| Crystal | Case | Functional | Remark | Result |
|---|---|---|---|---|
| CCC surface species on an WSi2(112) slab (tetragonal, Si-terminated) | - | RPBE//rev-vdW-DF2 | the same calculation in rev-vdW-DF2 missed its lab check; the surface itself rearranges | energy of formation from CH4(g) and H2(g) 6.13 eV |
| N_O in a-InGaZnO4 | at an O site originally bonded to Ga at 1.93 Å, Zn at 1.95 Å, Ga at 1.97 Å, Fermi level at the conduction band minimum, against ½N2 and ½O2 | HSE06 hybrid DFT | a learned potential made the glass; not checked against measurements, and a related check on crystals missed; one site in one model | formation energy in charge state -1 4.10 eV |
| CH on Ru(0001) with 5.9 preadsorbed I atoms per nm² | slab cell with a surface area of 1.02 nm² | rev-vdW-DF2 | this method missed its lab check on clean surfaces | energy of formation from CH4(g) and H2(g) 0.93 eV; change in E_ads with respect to the pristine surface (positive = less strongly bound) 0.50 eV |
| BC(ads) on RuAl(100) with Al termination | - | RPBE//rev-vdW-DF2 | the same calculation in rev-vdW-DF2 missed its lab check | ΔE_form with BH3, CH4 and H2 gases as the energy reference 2.20 eV |
| Mo(HN(CH3)2)N adsorbed on Mo/N-terminated β-Mo2N(001) | - | r2SCAN+rVV10//rev-vdW-DF2 | the same calculation in rev-vdW-DF2 missed its lab check; the program warned about an electronic state | formation energy ΔE_f with respect to solid molybdenum and gaseous CH4, NH3 and H2 1.63 eV |
| SiH3SiH2SiH2(ads) on NbSi2(10-12) with Si termination | - | rev-vdW-DF2 | this method missed its lab check; some starts fell apart, so it may be short-lived | energy of formation from SiH4(g) and H2(g) -1.70 eV |
| O2 molecule at an interstitial site in amorphous InGaZnO with an In:Ga:Zn ratio of 1:2:1 | void-adjacent site where it sits as triplet O2 in charge state 0, neither O bonded to a metal, E_F at the CBM, relative to O2 gas | HISS | a learned potential made the glass; not checked against measurements, and a related check on crystals missed; without dispersion; one site in one model | formation energy in charge state 0 0.97 eV; formation energy in charge state -1 -0.22 eV; formation energy in charge state -2 -0.98 eV |
| O interstitial in amorphous In-Ga-O (In:Ga = 3:1) | site that forms a peroxide in charge state 0, with O–In bond lengths of 2.12 and 2.24 Å for one O and 2.20 and 2.28 Å for the other, E_F at the CBM, referenced to ½O2 | HISS | a learned potential made the glass; not checked against measurements, and a related check on crystals missed; a single hole may be bound too weakly; one site in one model | formation energy in charge state -1 0.45 eV |
| star-C4 adsorbed on Mo(110) | star-C4: three bare carbon atoms around a fourth | r2SCAN+rVV10//rev-vdW-DF2 | the same calculation in rev-vdW-DF2 missed its lab check | energy of formation from CH4(g) and H2(g) 6.27 eV |
| CH2NC(CH2)N(ads) on NiSi2(111) with Si termination | - | r2SCAN+rVV10//rev-vdW-DF2 | the same calculation in rev-vdW-DF2 missed its lab check | ΔE_form with CH4, NH3 and H2 gases as the energy reference 4.53 eV |
| atomic B adsorbed on Ru/Si-terminated CsCl-type RuSi(110) | - | rev-vdW-DF2 | this method missed its lab check | energy of formation from BH3(g) and H2(g) -0.20 eV |
| cyclo-C(C)CCHCHCH adsorption structure on Rh(211) | - | r2SCAN+rVV10//rev-vdW-DF2 | the same calculation in rev-vdW-DF2 missed its lab check; the slab's lower magnetic state isn't used | energy of formation from CH4(g) and H2(g) 6.52 eV |
| SiIOH surface species on an MoSi2(112) slab (tetragonal, Si-terminated) | - | r2SCAN+rVV10//rev-vdW-DF2 | the same calculation in rev-vdW-DF2 missed its lab check | E_f (vs. H2O(g), SiH4(g), HI(g), H2(g)) -2.43 eV |
| atomic H adsorbed on Co/Si-terminated CoSi(100) precovered with 3.8 CO per nm² | slab cell with a surface area of 1.56 nm² | r2SCAN+rVV10//rev-vdW-DF2 | the same calculation in rev-vdW-DF2 missed its lab check on clean surfaces; the slab's lower magnetic state isn't used | ΔE_form, H2(g) reference -0.26 eV |
| O interstitial in amorphous Ga-Zn-O (Ga:Zn = 5:1) | site that forms a peroxide in charge state 0, with O–Ga bond lengths of 1.93 and 1.95 Å for one O and 2.02 and 2.04 Å for the other, E_F at the CBM, referenced to ½O2 | DD-PBE0 | a learned potential made the glass; not checked against measurements, and a related check on crystals missed; one site in one model; includes a lasting rearrangement of the glass | formation energy in charge state 0 0.92 eV; formation energy in charge state -2 -3.76 eV |
| one F atom replacing one O atom in amorphous In-Zn oxide (In:Zn atomic ratio 1:1) | average over sites, Fermi energy at the conduction band bottom, with respect to ½F2 and ½O2 | r2SCAN meta-GGA | a learned potential made the glass; not checked against measurements; the sites that gave a value needn't be typical; some sites trap no further electrons; some of its traps are shallow in r2SCAN, and may ionise in a larger cell | formation energy in charge state -1 1.13 eV |
| NH2 adsorbed on Si-terminated TiSi2(111) (Strukturbericht C54) | - | rev-vdW-DF2 | this method missed its lab check | energy of formation from NH3(g) and H2(g) -0.77 eV |
| Ir(cyclo[C(CH2)CHCHCHCH])(cod) adsorbed on Ir(211) | cod: 1,5-cyclooctadiene | r2SCAN+rVV10//rev-vdW-DF2 | the same calculation in rev-vdW-DF2 missed its lab check | formation energy with Ir(s), CH4(g) and H2(g) as reference states 11.22 eV |
| MoBr2 adsorbed on Si-terminated Mo3Si(110) | - | optB88-vdW//rev-vdW-DF2 | the same calculation in rev-vdW-DF2 missed its lab check | formation energy with Mo(s), HBr(g) and H2(g) as reference states -2.59 eV |
| SiCl2N(C(CH3)(NCH3))(CH3) adsorbed on the mixed Ni/Si-terminated NiSi(111) surface | - | optB88-vdW//rev-vdW-DF2 | the same calculation in rev-vdW-DF2 missed its lab check | formation energy against CH4(g), NH3(g), SiH4(g), HCl(g) and H2(g) -0.19 eV |
| Al(CH3)3Cl adsorbed on Al/Co-terminated CoAl(110) | - | rev-vdW-DF2 | this method missed its lab check; some starts fell apart, so it may be short-lived | formation energy ΔE_f with respect to solid aluminum and gaseous CH4, HCl and H2 -0.17 eV |
| vacant O site near the boundary between non-crystalline Al2O3 and non-crystalline InGaZnO4 | at a depth of 4.2 Å in amorphous Al2O3 from interface 2, 3-fold coordinated by Al, E_F = E_VBM of a-InGaZnO4, relative to molecular O2 | HISS | one site in one model; not checked against measurements | defect formation energy in charge state +1 2.22 eV |
| N_O in a-In2O3 | on a threefold O site with In neighbors at 2.04, 2.05 and 2.10 Å in the pristine host, Fermi energy at the conduction band edge, with respect to ½N2 and ½O2 | DD-PBE0 | a learned potential made the glass; not checked against measurements, and a related check on crystals missed; a single hole may be bound too weakly; one site in one model; may include the glass's own relaxation | formation energy in charge state 0 4.56 eV |
| self-trapped-hole peroxide center with net charge +2 in amorphous In-Zn mixed oxide ([In]:[Zn] = 1:5) | on atoms within a few Å of an O site at the top of the valence band, originally bonded to Zn at 1.93 Å, Zn at 1.94 Å, Zn at 1.97 Å, Zn at 2.49 Å, Fermi level at the conduction band minimum, against the perfect film | r2SCAN meta-GGA | a learned potential made the glass; not checked against measurements, and a related check on crystals missed; one site in one model; the holes would rather be in the valence band | formation energy in charge state +2 2.16 eV |
| atomic Cu adsorbed on Al-terminated θ-CuAl2(001) precovered with 5.5 Cl per nm² | slab cell with a surface area of 1.46 nm² | rev-vdW-DF2 | this method missed its lab check on clean surfaces; the surface itself rearranges; an adsorbed atom has sunk below the surface | ΔE_form vs. Cu(s) -0.06 eV; change in E_ads with respect to the pristine surface (positive = less strongly bound) -0.46 eV |
| one F atom replacing one O atom in amorphous In-Ga oxide (In:Ga atomic ratio 1:2) | O site, d(O–Ga) = 1.89, 2.10 Å and d(O–In) = 2.21, 2.24 Å in the defect-free cell, E_F = E_CBM, chemical potentials from ½F2 and ½O2 | HSE06 hybrid DFT | a learned potential made the glass; not checked against measurements; one site in one model; includes a lasting rearrangement of the glass | formation energy in charge state -1 0.43 eV |
| Ta(CH3OH)(CH3O)(NH2)* on the N-terminated ε-TaN(10-11) surface | - | r2SCAN+rVV10//rev-vdW-DF2 | the same calculation in rev-vdW-DF2 missed its lab check | formation energy (reference states: Ta(s), CH4(g), H2O(g), NH3(g), H2(g)) -1.97 eV |
| MoO(OH) adsorbed on Si-terminated Mo5Si3(110) | - | r2SCAN+rVV10//rev-vdW-DF2 | the same calculation in rev-vdW-DF2 missed its lab check | formation energy with Mo(s), H2O(g) and H2(g) as reference states -1.07 eV |
| Cl_O defect in a-In-Ga-Zn-O with a cation ratio of In:Ga:Zn = 2:3:1 | site: O, original coordination: 2 Ga (1.84, 1.85 Å) + 1 In (2.16 Å), Fermi level: CBM, reference states: ½Cl2 and ½O2 | HSE06 (relaxed in HSE06) | a learned potential made the glass; not checked against measurements; one site in one model | formation energy in charge state +1 2.33 eV |
| CHCHCCHCO on the (111) surface of copper | - | r2SCAN+rVV10//rev-vdW-DF2 | the same calculation in rev-vdW-DF2 missed its lab check | ΔE_form with CH4, H2O and H2 gases as the energy reference 8.33 eV |
| CH3CH(CH)NC(CH3)O on the (0001) surface of cobalt | - | optB88-vdW//rev-vdW-DF2 | the same calculation in rev-vdW-DF2 missed its lab check | E_f (vs. CH4(g), NH3(g), H2O(g), H2(g)) 4.11 eV |
| a Si vacancy near the interface of SiO2 on 4H-SiC(11-20) | 0.7 Å into the 4H-SiC from interface 2, at a site bonded to 3 C + 1 O, Fermi level at the VBM of 4H-SiC, against Si | HISS | one site in one model; the defect moves or rebonds away from this site; includes a wider rearrangement of the stack; probably a metastable form; not checked against measurements | defect formation energy in charge state -2 9.97 eV |